Relaxed structures from a DFT study of O on Si's site at the 90° Shockley partial in Si (Fd-3m)

They can include metastable forms and reference structures, such as a clean host or a free molecule. Learned potentials proposed many of the starting structures, and made any amorphous part.

The defect in the dipole's cell (OSi575), relaxed in r2SCAN:
576
Lattice="18.8602 -18.9094 0.0129 21.0645 18.9094 -0.0214 0 0 15.3992" pbc="T T T"
Si 19.641 -16.139 0.022
Si 15.076 -12.989 0.009
Si 17.293 -12.19 0.012
Si 23.903 -12.147 0.038
Si 10.563 -9.862 0.015
Si 19.457 -9.029 0.016
Si 26.046 -9.038 0.026
Si 26.115 -6.701 0.007
Si 8.259 -5.881 0.006
Si 21.737 -5.905 0.004
Si 28.331 -5.936 0.028
Si 28.379 -3.59 0.034
Si 21.849 -3.548 0.003
Si 3.679 -2.753 0.022
Si 17.444 -2.775 -0.001
Si 24.084 -2.758 0
Si 17.742 -0.422 0.013
Si 1.083 0.405 0.032
Si 19.98 0.384 -0.004
Si 20.262 2.737 0.008
Si 34.021 2.71 0.014
Si 7.336 2.796 0.011
Si 13.745 2.894 0.018
Si 29.339 3.431 0.048
Si 22.513 3.536 0.007
Si 15.956 3.598 0.007
Si 36.229 3.555 0.004
Si 29.371 5.829 0.023
Si 16.017 5.935 0.012
Si 22.621 5.897 0.006
Si 31.62 6.646 0
Si 18.228 6.707 0.004
Si 24.866 6.675 0.008
Si 24.897 9.043 0.004
Si 11.636 9.062 -0.001
Si 18.249 9.054 0.007
Si 13.845 9.823 0.029
Si 20.458 9.848 -0.001
Si 27.134 9.828 0.014
Si 20.422 12.205 -0.003
Si 27.104 12.204 0.001
Si 16.018 12.943 -0.008
Si 22.631 12.996 -0.005
Si 22.536 15.356 -0.006
Si 18.103 16.137 -0.009
Si 21.81 -15.294 0.058
Si 21.701 -12.912 0.084
Si 23.811 -9.812 0.077
Si 3.346 -0.393 0.088
Si 7.628 0.433 0.075
Si 13.825 12.157 0.06
Si 30.594 -2.855 0.16
Si 13.349 0.612 0.261
Si 31.136 -0.61 0.664
Si 11.135 0.618 1.255
Si 33.343 -0.595 1.667
Si 11.719 -3.423 1.801
Si 10.577 2.869 1.763
Si 16.332 -16.133 1.941
Si 18.531 -15.337 1.947
Si 18.425 -12.981 1.935
Si 25.014 -12.952 1.94
Si 13.918 -12.242 1.939
Si 13.919 -9.856 1.929
Si 27.171 -9.818 1.922
Si 29.393 -9.096 1.933
Si 9.442 -9.039 1.941
Si 16.164 -9.04 1.912
Si 29.397 -6.777 1.937
Si 16.151 -6.673 1.904
Si 22.828 -6.693 1.931
Si 9.436 -6.634 1.926
Si 18.401 -5.935 1.907
Si 25.044 -5.912 1.932
Si 11.687 -5.822 1.861
Si 18.524 -3.565 1.94
Si 25.133 -3.563 1.929
Si 33.746 -2.889 1.932
Si 20.769 -2.774 1.931
Si 14.057 -2.702 1.9
Si 21.049 -0.417 1.916
Si 27.61 -0.432 1.885
Si 23.318 0.379 1.865
Si 37.712 0.412 1.916
Si 16.97 2.746 1.938
Si 23.623 2.731 1.921
Si 4.068 2.776 1.949
Si 32.744 3.393 1.933
Si 19.195 3.539 1.934
Si 25.917 3.485 1.917
Si 6.222 3.616 1.914
Si 12.712 3.73 1.923
Si 32.737 5.808 1.923
Si 19.299 5.896 1.931
Si 25.993 5.864 1.922
Si 12.733 6.037 1.935
Si 14.95 6.736 1.937
Si 21.524 6.694 1.929
Si 8.334 6.77 1.872
Si 28.275 9.029 1.938
Si 14.952 9.064 1.949
Si 21.557 9.055 1.928
Si 17.152 9.846 1.931
Si 23.783 9.845 1.926
Si 17.116 12.191 1.929
Si 23.755 12.211 1.924
Si 19.309 12.989 1.923
Si 25.979 13.01 1.926
Si 19.21 15.341 1.916
Si 21.395 16.148 1.916
Si 21.082 18.509 1.927
Si 20.572 -12.072 2.029
Si 22.673 -9.027 2.024
Si 31.59 -6.011 2.023
Si 4.832 -3.532 1.95
Si 27.351 -2.789 1.961
Si 7.055 -2.701 1.956
Si 14.529 -0.375 2.007
Si 4.473 0.426 2.006
Si 16.751 0.388 1.96
Si 30.391 2.646 2.034
Si 28.256 6.628 1.96
Si 20.37 -9.675 2.085
Si 31.574 -3.685 2.092
Si 6.787 -0.333 2.11
Si 29.808 0.339 2.325
O 19.137 -8.808 3.231
Si 11.233 -0.34 3.462
Si 17.515 -9.699 3.74
Si 19.449 -6.984 3.735
Si 10.658 -2.647 3.75
Si 34.266 0.359 3.679
Si 9.466 3.686 3.699
Si 26.065 -9.071 3.848
Si 12.799 -9.028 3.839
Si 12.797 -6.629 3.814
Si 21.664 -6.037 3.847
Si 15.058 -5.872 3.846
Si 21.802 -3.64 3.848
Si 24.039 -2.807 3.848
Si 24.28 -0.439 3.823
Si 36.571 -0.41 3.786
Si 1.103 0.411 3.848
Si 26.501 0.353 3.776
Si 34.017 2.737 3.828
Si 13.685 2.781 3.829
Si 22.525 3.534 3.845
Si 36.25 3.583 3.835
Si 22.631 5.9 3.848
Si 9.446 6.01 3.771
Si 24.879 6.681 3.844
Si 24.914 9.058 3.846
Si 20.413 12.194 3.849
Si 27.147 12.253 3.846
Si 22.62 12.987 3.846
Si 22.518 15.345 3.841
Si 18.107 16.15 3.839
Si 19.649 -16.139 3.874
Si 21.826 -15.318 3.881
Si 21.714 -12.963 3.897
Si 15.133 -12.935 3.855
Si 23.912 -12.184 3.871
Si 17.388 -12.104 3.853
Si 10.565 -9.869 3.86
Si 23.858 -9.841 3.889
Si 26.087 -6.745 3.855
Si 28.303 -6.043 3.857
Si 8.323 -5.801 3.86
Si 28.327 -3.736 3.865
Si 34.816 -3.609 3.881
Si 15.128 -3.497 3.86
Si 8.309 -3.385 3.853
Si 3.654 -2.762 3.866
Si 17.426 -2.766 3.86
Si 3.334 -0.4 3.875
Si 17.728 -0.411 3.92
Si 13.431 0.424 3.899
Si 19.997 0.385 3.87
Si 20.274 2.739 3.855
Si 26.983 2.686 3.878
Si 7.292 2.897 3.863
Si 15.903 3.547 3.857
Si 29.362 5.82 3.915
Si 15.993 5.901 3.861
Si 31.617 6.636 3.853
Si 18.209 6.685 3.854
Si 11.64 6.774 3.856
Si 18.237 9.037 3.852
Si 11.632 9.093 3.864
Si 13.852 9.815 3.881
Si 20.445 9.837 3.853
Si 27.155 9.86 3.854
Si 13.839 12.139 3.912
Si 16.018 12.957 3.864
Si 30.461 -2.871 4.027
Si 29.325 3.419 3.98
Si 7.701 0.607 4.126
Si 29.906 -0.619 4.533
Si 9.905 0.609 5.124
Si 27.691 -0.622 5.523
Si 10.443 2.853 5.631
Si 14.01 -9.823 5.722
Si 16.292 -9.034 5.705
Si 18.457 -6.045 5.704
Si 18.558 -3.642 5.729
Si 11.71 -3.434 5.733
Si 33.418 -0.421 5.709
Si 37.699 0.406 5.704
Si 8.351 6.75 5.721
Si 21.103 18.515 5.744
Si 16.312 -16.141 5.787
Si 18.515 -15.337 5.792
Si 18.444 -12.975 5.789
Si 25.016 -12.939 5.806
Si 13.969 -12.192 5.774
Si 20.639 -12.168 5.831
Si 20.556 -9.836 5.759
Si 27.181 -9.827 5.768
Si 22.76 -9.09 5.821
Si 29.389 -9.066 5.799
Si 9.441 -9.046 5.783
Si 22.802 -6.75 5.779
Si 16.185 -6.683 5.763
Si 29.393 -6.744 5.805
Si 9.437 -6.645 5.78
Si 25.008 -5.955 5.773
Si 31.599 -6.001 5.846
Si 11.684 -5.831 5.753
Si 25.081 -3.622 5.777
Si 4.816 -3.549 5.782
Si 27.29 -2.904 5.768
Si 20.78 -2.784 5.768
Si 33.703 -2.788 5.782
Si 7.025 -2.705 5.77
Si 14.019 -2.698 5.809
Si 21.066 -0.427 5.781
Si 4.315 0.418 5.826
Si 16.592 0.395 5.84
Si 23.302 0.389 5.768
Si 16.956 2.74 5.784
Si 23.602 2.742 5.778
Si 4.074 2.785 5.793
Si 19.191 3.533 5.775
Si 25.876 3.522 5.78
Si 32.873 3.518 5.784
Si 6.233 3.636 5.807
Si 12.657 3.584 5.755
Si 12.701 5.929 5.766
Si 19.296 5.894 5.778
Si 25.977 5.89 5.779
Si 32.806 5.892 5.768
Si 14.915 6.693 5.786
Si 21.524 6.685 5.774
Si 28.234 6.664 5.808
Si 14.934 9.033 5.802
Si 21.555 9.047 5.775
Si 28.266 9.05 5.785
Si 17.142 9.815 5.778
Si 23.782 9.833 5.772
Si 17.119 12.158 5.774
Si 23.75 12.199 5.768
Si 19.304 12.988 5.772
Si 25.971 12.995 5.769
Si 19.214 15.347 5.766
Si 21.402 16.15 5.768
Si 31.578 -3.677 5.898
Si 6.523 -0.369 5.886
Si 14.267 -0.337 5.943
Si 30.647 2.684 5.885
Si 31.233 0.373 6.174
Si 9.811 -0.371 7.31
Si 26.776 0.327 7.537
Si 10.408 -2.68 7.591
Si 24.453 -0.418 7.638
Si 34.518 0.375 7.602
Si 9.462 3.677 7.592
Si 9.437 6 7.648
Si 19.644 -16.14 7.72
Si 21.833 -15.345 7.738
Si 15.086 -12.989 7.71
Si 21.744 -12.991 7.74
Si 17.305 -12.193 7.708
Si 23.925 -12.162 7.73
Si 10.587 -9.861 7.695
Si 17.297 -9.828 7.696
Si 23.899 -9.825 7.732
Si 12.84 -9.051 7.659
Si 19.528 -9.082 7.713
Si 26.104 -9.043 7.702
Si 12.823 -6.667 7.661
Si 19.523 -6.728 7.696
Si 26.117 -6.705 7.7
Si 8.26 -5.882 7.704
Si 15.076 -5.9 7.691
Si 21.742 -5.916 7.7
Si 28.33 -5.935 7.723
Si 21.852 -3.558 7.704
Si 28.38 -3.59 7.73
Si 34.806 -3.63 7.684
Si 8.184 -3.508 7.696
Si 15.175 -3.538 7.689
Si 3.678 -2.752 7.721
Si 17.462 -2.814 7.665
Si 24.084 -2.761 7.699
Si 17.75 -0.448 7.689
Si 36.727 -0.405 7.661
Si 1.081 0.405 7.731
Si 19.981 0.379 7.685
Si 20.262 2.734 7.701
Si 27.03 2.69 7.665
Si 34.024 2.711 7.713
Si 7.336 2.794 7.708
Si 13.742 2.895 7.717
Si 29.341 3.433 7.743
Si 22.512 3.535 7.703
Si 15.954 3.6 7.705
Si 36.232 3.556 7.703
Si 29.374 5.832 7.717
Si 16.015 5.937 7.711
Si 22.62 5.896 7.703
Si 31.625 6.648 7.691
Si 11.643 6.74 7.687
Si 18.226 6.707 7.704
Si 24.865 6.675 7.705
Si 24.896 9.043 7.702
Si 11.636 9.062 7.696
Si 18.245 9.055 7.708
Si 13.844 9.823 7.728
Si 20.455 9.848 7.7
Si 27.132 9.829 7.711
Si 20.421 12.205 7.697
Si 27.103 12.206 7.699
Si 16.018 12.943 7.69
Si 22.63 12.996 7.695
Si 22.535 15.356 7.693
Si 18.103 16.138 7.689
Si 3.347 -0.391 7.786
Si 7.627 0.431 7.774
Si 13.824 12.157 7.76
Si 30.594 -2.854 7.856
Si 13.348 0.612 7.959
Si 31.137 -0.61 8.359
Si 11.133 0.619 8.954
Si 33.34 -0.604 9.361
Si 11.722 -3.425 9.496
Si 10.575 2.87 9.464
Si 16.327 -16.143 9.642
Si 18.527 -15.34 9.645
Si 18.427 -12.984 9.636
Si 25.025 -12.96 9.638
Si 13.905 -12.252 9.63
Si 13.905 -9.86 9.615
Si 27.187 -9.82 9.623
Si 16.143 -9.062 9.612
Si 29.403 -9.097 9.637
Si 9.451 -9.04 9.625
Si 29.394 -6.778 9.635
Si 16.169 -6.688 9.627
Si 22.832 -6.697 9.63
Si 9.438 -6.635 9.622
Si 18.416 -5.918 9.611
Si 25.046 -5.913 9.627
Si 11.69 -5.824 9.555
Si 18.521 -3.557 9.626
Si 25.139 -3.562 9.627
Si 33.746 -2.895 9.628
Si 20.77 -2.76 9.623
Si 14.061 -2.703 9.593
Si 21.048 -0.408 9.608
Si 27.612 -0.431 9.583
Si 16.755 0.377 9.639
Si 23.32 0.385 9.561
Si 37.709 0.406 9.615
Si 16.971 2.738 9.626
Si 23.625 2.735 9.616
Si 32.737 3.388 9.628
Si 19.196 3.536 9.628
Si 25.92 3.488 9.613
Si 6.226 3.609 9.615
Si 12.71 3.73 9.623
Si 32.729 5.803 9.616
Si 19.299 5.894 9.628
Si 25.995 5.866 9.618
Si 12.73 6.038 9.636
Si 14.948 6.735 9.638
Si 21.524 6.693 9.627
Si 8.342 6.768 9.573
Si 28.281 9.03 9.628
Si 21.557 9.054 9.627
Si 17.147 9.846 9.633
Si 23.784 9.845 9.625
Si 17.114 12.19 9.629
Si 23.755 12.211 9.623
Si 19.307 12.989 9.623
Si 25.978 13.011 9.625
Si 19.209 15.341 9.615
Si 21.395 16.146 9.617
Si 21.081 18.506 9.626
Si 20.635 -12.198 9.66
Si 20.605 -9.847 9.658
Si 22.808 -9.046 9.656
Si 31.588 -6.012 9.722
Si 4.832 -3.53 9.651
Si 27.355 -2.788 9.657
Si 7.057 -2.704 9.656
Si 14.531 -0.376 9.701
Si 4.479 0.415 9.709
Si 30.388 2.646 9.73
Si 4.076 2.76 9.65
Si 28.259 6.629 9.655
Si 14.946 9.064 9.652
Si 31.572 -3.686 9.79
Si 6.792 -0.337 9.811
Si 29.81 0.338 10.022
Si 11.234 -0.341 11.161
Si 10.66 -2.649 11.446
Si 34.251 0.337 11.378
Si 9.464 3.686 11.403
Si 17.265 -9.847 11.537
Si 12.777 -9.029 11.528
Si 19.52 -6.705 11.536
Si 12.79 -6.63 11.512
Si 15.05 -5.867 11.544
Si 21.848 -3.554 11.547
Si 24.074 -2.762 11.547
Si 17.419 -2.745 11.548
Si 24.295 -0.408 11.522
Si 36.564 -0.415 11.485
Si 1.102 0.409 11.548
Si 26.513 0.368 11.475
Si 33.988 2.704 11.528
Si 13.685 2.781 11.526
Si 22.527 3.536 11.543
Si 36.212 3.534 11.535
Si 22.633 5.901 11.547
Si 9.444 6.011 11.478
Si 31.613 6.635 11.549
Si 24.882 6.681 11.542
Si 24.919 9.058 11.543
Si 27.162 9.86 11.549
Si 20.413 12.194 11.549
Si 27.148 12.253 11.543
Si 22.62 12.987 11.546
Si 22.518 15.345 11.542
Si 18.106 16.146 11.539
Si 19.647 -16.141 11.572
Si 21.832 -15.337 11.587
Si 15.067 -13.009 11.554
Si 21.733 -12.989 11.589
Si 17.289 -12.211 11.556
Si 23.924 -12.192 11.572
Si 10.551 -9.87 11.553
Si 23.887 -9.851 11.58
Si 19.487 -9.061 11.576
Si 26.085 -9.071 11.555
Si 26.088 -6.744 11.553
Si 28.303 -6.042 11.557
Si 21.743 -5.908 11.551
Si 8.323 -5.803 11.558
Si 28.328 -3.735 11.564
Si 34.814 -3.611 11.581
Si 15.126 -3.491 11.557
Si 8.31 -3.386 11.552
Si 3.654 -2.76 11.569
Si 3.335 -0.397 11.582
Si 17.724 -0.398 11.611
Si 13.433 0.424 11.595
Si 19.997 0.391 11.566
Si 20.275 2.743 11.552
Si 26.989 2.696 11.576
Si 7.29 2.898 11.569
Si 15.907 3.539 11.552
Si 29.361 5.821 11.613
Si 15.995 5.895 11.558
Si 18.21 6.682 11.553
Si 11.638 6.773 11.56
Si 18.237 9.035 11.552
Si 11.625 9.093 11.576
Si 13.847 9.814 11.587
Si 20.446 9.836 11.552
Si 13.836 12.138 11.613
Si 16.015 12.955 11.564
Si 30.462 -2.872 11.726
Si 29.327 3.421 11.678
Si 7.701 0.607 11.829
Si 29.907 -0.62 12.231
Si 9.907 0.607 12.825
Si 27.693 -0.618 13.222
Si 10.445 2.851 13.332
Si 16.138 -9.042 13.444
Si 18.416 -5.896 13.444
Si 11.708 -3.432 13.432
Si 33.413 -0.43 13.414
Si 37.696 0.398 13.405
Si 8.345 6.753 13.43
Si 21.102 18.515 13.445
Si 16.301 -16.152 13.486
Si 18.507 -15.35 13.494
Si 18.41 -12.992 13.489
Si 25.009 -12.934 13.518
Si 13.942 -12.204 13.477
Si 20.616 -12.198 13.514
Si 13.91 -9.828 13.453
Si 20.582 -9.849 13.511
Si 27.158 -9.825 13.494
Si 22.785 -9.059 13.504
Si 29.374 -9.067 13.513
Si 9.439 -9.046 13.485
Si 16.173 -6.676 13.455
Si 22.81 -6.714 13.481
Si 29.39 -6.745 13.508
Si 9.432 -6.645 13.479
Si 31.596 -6.003 13.547
Si 25.021 -5.946 13.478
Si 11.677 -5.83 13.45
Si 4.818 -3.55 13.482
Si 25.087 -3.611 13.477
Si 18.529 -3.544 13.462
Si 27.296 -2.9 13.47
Si 20.781 -2.754 13.472
Si 33.701 -2.794 13.485
Si 7.025 -2.702 13.47
Si 14.016 -2.692 13.506
Si 21.065 -0.406 13.486
Si 4.312 0.43 13.536
Si 16.593 0.396 13.541
Si 23.304 0.4 13.47
Si 16.958 2.74 13.484
Si 23.603 2.749 13.48
Si 4.065 2.803 13.515
Si 19.193 3.531 13.476
Si 25.878 3.525 13.481
Si 32.861 3.509 13.485
Si 6.229 3.64 13.514
Si 12.659 3.582 13.455
Si 12.702 5.927 13.467
Si 19.298 5.892 13.478
Si 25.978 5.892 13.48
Si 32.787 5.882 13.471
Si 14.917 6.688 13.485
Si 21.527 6.684 13.474
Si 28.236 6.664 13.509
Si 14.936 9.03 13.503
Si 21.559 9.046 13.473
Si 28.266 9.05 13.486
Si 17.144 9.814 13.479
Si 23.786 9.832 13.471
Si 17.119 12.158 13.474
Si 23.751 12.199 13.468
Si 19.304 12.988 13.472
Si 25.973 12.994 13.469
Si 19.214 15.346 13.467
Si 21.402 16.15 13.468
Si 31.575 -3.68 13.6
Si 6.52 -0.365 13.588
Si 14.266 -0.333 13.641
Si 30.638 2.678 13.588
Si 31.229 0.37 13.876
Si 9.812 -0.371 15.01
Si 26.776 0.328 15.238
Si 10.407 -2.68 15.292
Si 24.452 -0.415 15.339
Si 34.518 0.374 15.301
Si 9.462 3.677 15.292
Si 17.245 -9.823 15.372
Si 12.802 -9.047 15.391
Si 12.808 -6.663 15.361
Si 19.502 -6.678 15.371
Si 15.055 -5.886 15.376
Si 34.806 -3.63 15.387
Si 8.183 -3.506 15.397
Si 15.164 -3.525 15.391
Si 36.727 -0.406 15.365
Si 27.029 2.69 15.367
Si 9.437 6 15.351
Si 11.643 6.74 15.387
